DFT (r2SCAN) predicts that GaAl3N4 (Cm) has a cell parameter a of 10.08 Å, a length of lattice vector b of 6.248 Å and a cell length c of 7.393 Å. DFT (PBE) gives ordered Sc0.5In0.5N (P4/mmm) a cell parameter a of 3.249 Å and a cell length c of 4.653 Å. DFT (r2SCAN) gives Si5C (I-4m2) a cell parameter a of 3.579 Å and a cell length c of 15.42 Å. DFT (PBEsol) predicts that PbCdMg10 (P-62m) has a cell parameter a of 5.512 Å, a cell length c of 10.28 Å, a ρ of 3.456 g/cm³, a nearest-neighbor distance averaged over all atoms of 3.125 Å and a minimum interatomic distance of 3.106 Å. DFT (PBEsol) gives Hf replacing Nb in WNbSi4 (C2/m) (doped with 25% hafnium and biaxially strained by -3% in the (001) plane (tetragonal {101})) a cell parameter a of 8.355 Å, a length of lattice vector b of 3.131 Å, a cell length c of 6.644 Å, an average nearest-neighbor distance at the 10-coordinate dopant site of 2.670 Å and a change in average atomic volume of 0.906 %. DFT (PBE) gives Al replacing Cd in PbCdSeTe (R3m) (doped with 25% aluminum) a cell parameter a of 4.304 Å, a cell length c of 21.59 Å, an average nearest-neighbor distance at the 6-coordinate dopant site of 2.860 Å and a change in average atomic volume of -1.353 %. DFT (PBE) predicts that MoW5 (Cmmm) has a cell parameter a of 3.180 Å, a length of lattice vector b of 4.512 Å, a cell length c of 13.45 Å, a ρ of 17.47 g/cm³, a nearest-neighbor distance averaged over all atoms of 2.747 Å and a minimum interatomic distance of 2.742 Å. DFT (PBEsol) predicts that C substituting for N (site 6 of 8) in Ga3Al5N8 (P3m1) (12.5% C) has a cell parameter a of 3.139 Å, a cell length c of 20.69 Å, an average nearest-neighbor distance at the 4-coordinate dopant site of 2.006 Å and a change in average atomic volume of 2.141 %.